First-principles data

Formula, System, Functional, Remark, In 1s XPS binding energy shift (initial-state approximation) referenced to the mean of all In sites in the defect-free film [eV], "In 1s binding energy shift without final-state effects, relative to the same atom in the absence of the defect [eV]"
InGaZnO4 quenched into the amorphous state at 270 K ps⁻¹, "In atom (with a share of the trapped electrons; neighbours O at 2.10, 2.19, 2.19 and 2.20 Å; nearest metal In at 2.80 Å; 3.04 Å from the defect) at interstitial H (charge -1; as a hydroxyl; nearest metals Zn at 2.5 Å, In at 2.7 Å, Ga at 2.9 Å, In at 3.0 Å and In at 3.0 Å)", r2SCAN meta-GGA, "not checked against measurements; a learned potential made the glass; it may ionize in a larger cell; metals trap two of the electrons, and in HSE06 such forms are almost never as stable as charge +1; without the cell's charged background, about 0.2 eV higher per unit of positive charge; with the core hole its sign may differ", -0.17, -0.13